Computed values

At the r2SCAN level, triclinic Li4Ta7Nb5O32 (P1) shows a mean electronic dielectric constant ε_∞ of 4.895 and a long-wavelength index of refraction (isotropic average) of 2.212.

At the MACE-MPA-0 (machine-learned potential) level, monoclinic ZrSe2 (C2/m) shows a bulk modulus K of 51 GPa.

According to HSE12s, the (11-20) facet of hexagonal K4MgCdSn2 (P-6m2) (10.4 Å thin film) has an electron affinity (EA) of 2.6 eV.

At the LDA level, Ge_Si in orthorhombic Mg2Si (Pnma) (site fraction 1/16) (remark: doubtful: it includes the strain energy of another functional's geometry) shows a substitution energy of -0.4 eV.

At the r²SCAN+SOC level, Zr_Ta (site 2 of 2) in tetragonal Ta3W4Mo (P4/mmm) (site fraction 1/12) shows a density of electronic states g(E) within roughly 0.4 eV on either side of the Fermi level of 0.585 states/eV per atom.

According to LDA, B11 TiAu has a density of electronic states g(E) within roughly 0.4 eV on either side of the Fermi level of 0.612 states/eV per atom.

According to PBEsol, Mg3CuAl3Ge2 (P-62m) has a lowest Γ-point phonon frequency excluding acoustic modes (imaginary reported as negative) of 114.3 cm⁻¹.

At the MS-PBEl level, Ge substituting for Ga (next to 1 Ga and 3 Se) in InGa3Se2S2 (P-3m1) (1 in 18) (remark: doubtful: it includes the strain energy of another functional's geometry) shows a substitution energy of 1.8 eV.

According to r²SCAN+SOC, trigonal TaWMo2P4 (P3m1) has a density of electronic states g(E) within roughly 0.4 eV on either side of the Fermi level of 0.394 states/eV per atom.

At the r2SCAN level, the (101) surface of SrCoZnP (P4/nmm) (3.5 Å film) shows a net spin moment of 0.2 μ_B/atom.

According to LDA, N_O (next to 2 Pt) in orthorhombic Ca2PtO4 (Pbam) (site fraction 1/16) (remark: doubtful: it includes the strain energy of another functional's geometry) has a substitution energy of 3.4 eV.

According to r2SCAN, the (110) facet of orthorhombic Nb2Ni2GeSi (Pmc2_1) (9.8 Å thin film) has a vacuum work function of 3.6 eV.

According to rMS-RPBEl, neutral In_Zr (8-fold site) in hexagonal Zr5In3 (P6_3/mcm) (cell size N_atoms = 32) has a density of electronic states g(E) within roughly 0.4 eV on either side of the Fermi level of 0.973 states/eV per atom.

According to r2SCAN, the (100) facet of tetragonal CsAuH3 (I4/mmm) (12.5 Å thin film) has a VBM depth below vacuum of 5.4 eV.

According to HSE06, Cd_Sn in rocksalt SnTe (Fm-3m) (site fraction 1/16) has a calculated energy separation between the highest filled and lowest empty states of 0.000 eV.

According to WC, the (010) surface of BaMg2S3 (Immm) (12.9 Å film) (remark: doubtful: it includes the strain energy of another functional's geometry) has a surface energy per unit area of 0.6 J/m2.